PBEsol run on LiPd (space group P-6m2) finished: electrical resistivity of a square nanowire 8 nm wide at room temperature = 7.8 uOhm cm
PBEsol run on Ni3Si (trinickel silicide) (space group Pm-3m, #221) finished: electrical resistivity of a square nanowire 8 nm wide at room temperature = 63.6 uOhm cm
PBEsol run on Y3Pd2 (space group R-3) finished: electrical resistivity of a square nanowire 8 nm wide at room temperature = 207.9 uOhm cm
PBEsol run on ZrRh2Si (space group Cmcm, #63) finished: electrical resistivity of a square nanowire 8 nm wide at room temperature = 35.3 uOhm cm
PBEsol run on InY3N2 (space group P63/mmc, #194) finished: electrical resistivity of a square nanowire 8 nm wide at room temperature = 29.8 uOhm cm
PBEsol run on V3PN (space group Cmcm, #63) finished: electrical resistivity of a square nanowire 8 nm wide at room temperature = 59.7 uOhm cm
PBEsol run on Sm2Pd4Ga3 (space group Cmce) finished: electrical resistivity of a square nanowire 8 nm wide at room temperature = 109.7 uOhm cm
PBEsol run on cubic NbBaO3 finished: electrical resistivity of a square nanowire 8 nm wide at room temperature = 18.8 uOhm cm
PBEsol run on Os2ZrSc (space group Fm-3m, #225) finished: electrical resistivity of a square nanowire 8 nm wide at room temperature = 14.8 uOhm cm
PBEsol run on Mo2C (dimolybdenum carbide) (space group P-31m, #162) finished: electrical resistivity of a square nanowire 8 nm wide at room temperature = 50.4 uOhm cm
PBEsol run on In7Ba2Ge (space group P-4m2, #115) finished: electrical resistivity of a square nanowire 8 nm wide at room temperature = 43.2 uOhm cm
PBEsol run on B1 niobium monocarbide finished: electrical resistivity of a square nanowire 8 nm wide at room temperature = 22.7 uOhm cm
PBEsol run on Sc5GeS5 (space group C2/m) finished: electrical resistivity of a square nanowire 8 nm wide at room temperature = 42.4 uOhm cm
PBEsol run on KCu4Se3 (space group P4/mmm) finished: electrical resistivity of a square nanowire 8 nm wide at room temperature = 83.1 uOhm cm
PBEsol run on Ru2Al3 (space group I4/mmm) finished: electrical resistivity of a square nanowire 8 nm wide at room temperature = 15.6 uOhm cm
PBEsol run on TiSc2N2 (space group Immm, #71) finished: electrical resistivity of a square nanowire 8 nm wide at room temperature = 25.3 uOhm cm